Simulation summary

clean Ru(0001), reaction HfCp(NMe2)3 → C11H22HfN3* + H* (by C-H scission; HfCp(NMe2)3 = (cyclopentadienyl)tris(dimethylamido)hafnium) at a full inhibitor layer of bis(dimethylamino)dimethylsilane (bound by SiMe2(NMe2)2 → SiC6H17N2* + ½ H2; 1.9 per nm²), 1.57 nm² periodic slab model | rev-vdW-DF2//r2SCAN+rVV10 (remark: not checked against measurements; the inhibitors move aside, over an unknown barrier) | reaction energy (from the separated reactants to the adsorbed products): -0.06 eV
layer of CH3O adsorbed on the scandium/silicon-terminated (010) facet of ScSi (indexed with c < a < b), periodic surface cell of 1.16 square nanometres | optB88-vdW//rev-vdW-DF2 (remark: not checked against measurements; the surface itself rearranges; the program warned about an electronic state) | mean formation energy per adsorbate (7.7 per nm², against CH4(g), H2O(g) and H2(g)): -0.74 eV | mean formation energy per adsorbate (8.6 per nm², against CH4(g), H2O(g) and H2(g)): -0.65 eV
Ti_Pt in Pt(111) (site depth 2.3 Å) | RPBE on rescaled rev-vdW-DF2 geometries (remark: the same calculation in rev-vdW-DF2 missed its lab check on pure metals) | substitution energy (Ti taken from solid Ti, Pt returned to solid Pt): -4.13 eV | segregation energy (from the like site 4.6 Å deep, negative if this site is favored): -0.23 eV
amorphous In-Ga oxide (In:Ga = 1:1), O atom (neighbours Ga at 1.93 Å (which has 5 O), In at 2.04 Å (5 O), In at 2.05 Å (5 O); 2.11 Å from the defect) at an O vacancy (charge +1; the missing O was bonded to 3 In; nearest metals In at 2.0 Å, In at 2.1 Å, In at 2.5 Å, Ga at 3.4 Å and In at 3.4 Å) | DFT-r2SCAN (remark: not checked against measurements; a learned potential made the glass; this form is never the stable one in HSE06) | isotropic ¹⁷O hyperfine coupling: -40.8 MHz | principal ¹⁷O hyperfine value (smallest in size): -32.8 MHz | principal ¹⁷O hyperfine value (middle in size): -32.9 MHz | principal ¹⁷O hyperfine value (largest in size): -56.7 MHz
H_i defect in amorphous In-Ga-Zn oxide, cation ratio In:Ga:Zn = 1:4:1, structure 5, 174 atoms per cell | DD-PBE0 (remark: a learned potential made the glass; not checked against measurements) | transition level below conduction band (+1/-1, between each charge's most stable site, counting only the hydride at -1): -0.18 eV | transition level below conduction band (+1/-1, between each charge's most stable site): -0.05 eV
amorphous oxide with a metal composition of In:Ga:Zn = 1:3:2, O atom (bonded to 1 In, 1 Ga and 1 Zn; 2.15 Å from the defect) at an O vacancy (charge +2; the missing O was bonded to 3 Ga; nearest metals Ga at 1.7 Å, Ga at 1.9 Å, Zn at 3.1 Å, Zn at 3.3 Å and Ga at 3.4 Å) | DFT-r2SCAN (remark: not checked against measurements; a learned potential made the glass; includes a lasting rearrangement of the glass; without the cell's charged background, about 0.2 eV higher per unit of positive charge; with the core hole its sign may differ) | initial-state O 1s binding-energy shift (relative to its element's mean in the defect-free film): 0.26 eV | initial-state O 1s binding-energy shift (relative to the same atom without the defect): 0.53 eV
InN [P63mc], I1 stacking fault on (0001), under 2% compressive biaxial strain in the plane, repeated every 49 Å | HSE06 on r2SCAN geometries (remark: not checked against measurements) | computed band gap narrowing: 0.020 eV | valence band edge relative to the perfect crystal's: 0.009 eV | conduction band edge relative to the perfect crystal's: -0.011 eV | computed band gap without the fault: 0.671 eV
first transition state in the aqueous cleavage of the Si-Si bond of Si(OH)3-SiH3 (a cluster model of silicon) by water, 3 further explicit waters, in pure water, associative path; at this point: Si-O forms | ωB97M-V/SMD//B3LYP-D4 | Si-Si Wiberg bond order (bond to the leaving group): 0.90 | intrinsic atomic orbital charge on the central Si: 1.52 e | intrinsic atomic orbital charge on the leaving Si: 0.29 e | Si-O Wiberg bond order (forming bond): 0.23
W-for-Ni substitution at the Σ5 (310)[001] symmetric tilt grain boundary in NiAl of CsCl type, solute coverage of one atom per 0.78 nm² | RPBE (remark: not checked against measurements) | Rice-Wang change in the work of separation per solute atom (negative if embrittling) (solute at its most stable site on either fracture surface): 0.45 eV
cubic gallium(III) arsenide, Si in an interstitial position, net charge +2 per defect, number density 1 x 10^20/cm^3, scattering by free charge carriers excluded | HSE06 (partly with r2SCAN force constants) + T-matrix and Boltzmann transport (remark: the same calculation in r2SCAN missed its lab check on dopants that give free carriers; the defect's scattering is probably a little low; from a small supercell, whose images affect the defect strongly) | mean phonon-defect scattering rate from the force-constant change alone (0.5 THz): 0.0061 ns⁻¹ | mean phonon-defect scattering rate from the force-constant change alone (1 THz): 0.11 ns⁻¹ | mean phonon-defect scattering rate from the force-constant change alone (1.5 THz): 1.5 ns⁻¹ | mean phonon-defect scattering rate from the force-constant change alone (2 THz): 24 ns⁻¹ | mean phonon-defect scattering rate from the force-constant change alone (3 THz): 75 ns⁻¹ | mean phonon-defect scattering rate from the force-constant change alone (4 THz): 360 ns⁻¹
Pt5MgP [P4/mmm], r2SCAN-optimized geometry | DFT-HSE06 | product ρλ of resistivity and mean free path (constant mean free path, along a): 16.0 ×10⁻¹⁶ Ω m² | product ρλ of resistivity and mean free path (constant mean free path, along c): 15.9 ×10⁻¹⁶ Ω m² | product ρλ of resistivity and mean free path (constant mean free path, from the conductivity's mean over directions): 16.0 ×10⁻¹⁶ Ω m²
monoclinic hafnium dioxide, substitutional Li on the Hf site, M_tot = 0 μ_B at q = -1, M_tot = 1 μ_B at q = -2, metastable state at q = -2 | DFT-HSE06 (remark: one charge is never the lowest (negative U); such values missed their lab check) | relaxation energy (charge -2, from the geometry of charge -1): 3.97 eV
cubic boron monoarsenide [F-43m], substitutional Sn on the As site, BTE-RTA, T = 300 K, q = -1, n_def = 1e20 cm⁻³, carrier-phonon scattering not included | r2SCAN + T-matrix and Boltzmann transport (remark: this method missed its lab check on dopants that give free carriers) | phonon frequency (below which 50% of the heat is carried): 3.7 THz | phonon mean free path (below which 50% of the heat is carried): 210 nm
a shorted capacitor of wurtzite AlN (0001) between IrAl(110) electrodes, 8 cation planes thick, CsCl-type IrAl strained to fit the film, abrupt single-domain model, polarized from bottom to top, with one N moved from the film's outermost layer into the electrode at the top interface, one per 83 Å², neutral cell | PBEsol on r2SCAN+rVV10 geometries (remark: not checked against measurements; the electrode is strained by up to 5.8%) | energy to move that N into the electrode: 3.94 eV
amorphous oxide with a metal composition of In:Ga:Zn = 1:1:4, Zn atom (bonded to 4 O; 3.91 Å from the defect) at interstitial H (charge +1; as a hydroxyl; nearest metals Zn at 2.5 Å, In at 2.6 Å, Ga at 2.7 Å, In at 2.8 Å and Zn at 2.9 Å) | HSE06 on r2SCAN geometries (remark: such values missed their lab check; a learned potential made the glass) | quadrupole coupling C_Q of ⁶⁷Zn: -18.5 MHz
layered hexagonal (held flat) GaN with Sc on 33.3% of the cation sites, clamped to the wurtzite phase's (0001) plane at -2% biaxial strain, one quasi-random Ga32Sc16N48 cell | HSE06 on r2SCAN+rVV10 geometries (remark: not checked against measurements) | energy relative to the wurtzite film: 451.2 meV per formula unit
metallic rhodium (Rh) [Fm-3m], unsupported 1.1-nm-thick nanosheet with (111) faces, made, 5 atomic planes, ordered array of 8 H adatoms per nm² on the upper surface, at 300 K, current flow in the [10-1] direction, resolved by projecting onto atom-centered spheres | DFT-r2SCAN (remark: magnetic here, unlike the bulk, perhaps spuriously; functionals differ widely on its moments) | share of the ballistic conductance (on the adsorbed H): 0.1 % | share of the ballistic conductance (layer 1 from the top): 21.0 % | share of the ballistic conductance (layer 2 from the top): 21.0 % | share of the ballistic conductance (layer 3 from the top): 16.6 % | share of the ballistic conductance (layer 4 from the top): 19.9 % | share of the ballistic conductance (layer 5 from the top): 21.3 %
surface-bound SiCl3OCH(CH3)2 on silicon-terminated C54-TiSi2(111) | r2SCAN+rVV10//rev-vdW-DF2 (remark: the same calculation in rev-vdW-DF2 missed its lab check on binding energies) | harmonic free energy of adsorption at 10 Pa (200 °C): 0.75 eV | harmonic free energy of adsorption at 10 Pa (300 °C): 1.02 eV | harmonic free energy of adsorption at 10 Pa (400 °C): 1.28 eV
low quartz (silicon dioxide), O–Ge defect pair (O_i–Ge_Si), charge +2, spin 1, about C1 symmetry, nucleus: Ge with 4 O at 1.69 to 1.91 Å, part of the defect, 3.3 Å from the atom with the most spin | DD-PBE0 on HSE06 geometries | quadrupole coupling eQVzz/h of ⁷³Ge: -66.0 MHz | net spin on the atom (in its Voronoi cell): 0.000 electrons
amorphous Si3N4 with 4.3 NH2 and 4.3 NH per nm², reaction NMe3 → C3H9N* (in which the surface's N-Si bond parts; NMe3 = trimethylamine), 1.16 nm² cell, gas at 10 Pa | transition-state theory on HSE06-D3(BJ)//r2SCAN+rVV10 (remark: r2SCAN+rVV10 missed its lab check on sticking probabilities; its edge-sharing tetrahedra may be unusually reactive; one patch of a glass that a learned potential made; other bonds change too; the product can fall back, so it assumes a further step that takes 1 s; the slab has a lower form) | log10 of the net rate per site in s⁻¹, ignoring competing reactions (150 °C): -10.9 | log10 of the net rate per site in s⁻¹, ignoring competing reactions (250 °C): -11.3 | log10 of the net rate per site in s⁻¹, ignoring competing reactions (350 °C): -11.7 | log10 of the net rate per site in s⁻¹, ignoring competing reactions (450 °C): -11.9
amorphous Al3O3N, reaction Al-N + H2O → Al-OH + H-N of one molecule with one Al-N bond, at one 1.87 Å bond picked for a low transition state, with the attacked Al bonded to 3 O and 1 N, and the leaving N to 4 Al at angles of 87°, 116° and 129° to the bond | r2SCAN+rVV10 (remark: this method missed its lab check on reaction energies; a learned potential made the glass; other bonds change too; the search is unsure in glasses with a metal; the attacked bond doesn't fully break) | reaction energy (from the free gas and the empty glass, negative if favourable): 0.18 eV
two-atom system of uncharged Sc and Tl in free space, interaction energy as a fraction of the bare internuclear repulsion, lowest state identified | scalar-relativistic r2SCAN (remark: not checked against measurements; lacks spin-orbit coupling, which matters here) | screening function (1 Å apart): 0.00741 | screening function (1.1 Å apart): 0.00541 | screening function (1.2 Å apart): 0.00398 | screening function (1.3 Å apart): 0.00293 | screening function (1.4 Å apart): 0.00215 | screening function (1.5 Å apart): 0.00158
supported Co_3 cluster on 1L PtSe2 (1T polytype) | r2SCAN+rVV10 (remark: this method missed its lab check; reactions weren't searched for, so a lower one may exist) | energy of a form that breaks surface bonds, relative to the lowest intact form: -3.78 eV
V_Si near the fully strained Si0.75Ge0.25/Si(001) heterointerface, distance into Si0.75Ge0.25 from interface 1: 7.6 Å, first coordination shell of 1 Ge and 3 Si | DFT-r2SCAN (remark: one site in one model; the same calculation in HSE06 missed its lab check) | transition level above valence band of Si0.75Ge0.25 (0/-1): 0.34 eV | transition level above valence band of Si0.75Ge0.25 (-1/-2): 0.54 eV